First-principles data

1. PtAgAu₂ in P2/m: EAM (force field) volume 16.3 Å³/atom